DFT results

Crystal  Space group  Method  Volume [Å³/atom]
Ti₄Al₂CO  #164  r2SCAN  13
CaLaMnSbO₆  #7  r2SCAN  13